DFT results

At the TASK level, C on Si's site near the interface of nitrided SiO2 on the polar faces of 4H-SiC (d = 1.9 Å into a-SiO2 from interface #2, 4H-SiC(000-1) (C face)/SiO2 (nitrided), site CN = 4 (to O)) (remark: one site in one model; includes a wider rearrangement of the stack; its rebonding leaves an atom further out short of a bond; involves a charge that breaks a bond of the interface's own; not converged with the cell's size; the same calculation in HSE06 missed its lab check) shows a U_eff (q = 0) of 0.81 eV and a U_eff (q = -1) of 0.76 eV.